DFT results

crystal, symmetry, functional, remark, formation energy [eV/atom]
SrPdCl₄, "I4/mcm, tetragonal", DFT-PBEsol, -, -1.5
Ba₂CoSn, "R3m, rhombohedral", vdW-DF-cx, doubtful, -0.1
NbVRu, I4mm, mBEEF, -, -0.3
Pt₄ZrS₅Se₅, "P3m1, trigonal", HSE06+D3(BJ), doubtful: it includes the strain energy of another functional's geometry, -0.7
MgYScHfO6, R3, DFT-PBEsol, -, -3.4
LiBiH₆, "P312, trigonal", PET-MAD-S 1.6 (machine-learned potential), -, 0.5
NaLuRuH₆, "F4̄3m, cubic", vdW-DF2, -, -0.6
ScIn₂AlO₆, "C2/m, monoclinic", revTPSS, doubtful: it includes the strain energy of another functional's geometry, -2.4
Li2BaSe2, P-3m1, r2SCAN+D3(BJ), -, -1.8
NaCdPTe₄, "I4̄, tetragonal", DFT-r2SCAN, -, -0.3
Ca4AsSbO, I4mm, PBEsol+D3, -, -1.9
Pt₅S₃Se₅Te₂, "P3m1, trigonal", r2SCAN-L, doubtful: it includes the strain energy of another functional's geometry, -0.4